Calculated properties

When the neutral phosphorus vacancy in AlCa2FeO3P in P4/nmm, tetragonal (P-rich regime) is calculated with DFT-r2SCAN, the formation energy is 3.49 eV. We ran DFT-r2SCAN on the neutral arsenic vacancy in AgAs2La2MnO2 in P-4m2, tetragonal (As-rich regime) and found that its formation energy is 1.48 eV. We ran DFT-r2SCAN on the neutral calcium vacancy in calcium magnesium zinc fluoride (CaMgZnF6) in P-31c, trigonal (Ca-rich regime) and found that its formation energy is 14.48 eV. When the neutral silicon vacancy in orthorhombic silicon diselenide in Ibam, orthorhombic (Si-rich regime) is calculated with r2SCAN+rVV10, the formation energy is 3.62 eV. We ran DFT-r2SCAN on the neutral boron vacancy in BGe3V5 in P63/mcm, hexagonal (B-rich regime) and found that its formation energy is 1.04 eV. We ran DFT-r2SCAN on the neutral tellurium vacancy in vanadium telluride (V3Te4) in C2/m, monoclinic (Wyckoff position 4i (0.11, 0, 0.45), Te-rich limit) and found that its formation energy is 2.51 eV. When the neutral strontium vacancy in Sr-Ni-Rh-Sn compound SrNiRhSn2 in P4/nmm, tetragonal (Sr-rich regime) is calculated with DFT-r2SCAN, the formation energy is 3.51 eV. When the neutral calcium vacancy in calcium ruthenium arsenide (CaRu2As2) in I4/mmm, tetragonal (Ca-rich regime) is calculated with DFT-r2SCAN, the formation energy is 3.07 eV. We ran DFT-r2SCAN on the neutral lanthanum vacancy in lanthanum rhodium germanide (La3Rh4Ge4) in Immm, orthorhombic (Wyckoff position 4j (0.5, 0, 0.36), La-rich limit) and found that its formation energy is 4.38 eV. We ran DFT-r2SCAN on the neutral vanadium vacancy in PSiV in C2/m, monoclinic (V-rich regime) and found that its formation energy is 3.24 eV. We ran DFT-r2SCAN on a neutral Te vacancy in Ca4Al6O12Te in I-43m (Te-rich) and found that its formation energy is 4.46 eV. We ran DFT-r2SCAN on the neutral vanadium vacancy in D022 vanadium trialuminide in I4/mmm, tetragonal (V-rich regime) and found that its formation energy is 2.18 eV.